wurtzite AlN in P63mc, Sn on Al's site, charge 0, spin 1/2, about Cs symmetry, nucleus: N with 4 Al at 1.89 to 1.90 Å, 3.49 Å from the atom with the most spin by HSE (remark: this charge is never the stable one) => ¹⁴N A-tensor eigenvalue of smallest magnitude 6.53 MHz, ¹⁴N principal hyperfine coupling constant (middle by magnitude) 6.58 MHz, ¹⁴N hyperfine A-tensor eigenvalue with the largest absolute value 8.10 MHz, core spin-polarisation contribution to the ¹⁴N Fermi contact term -0.25 MHz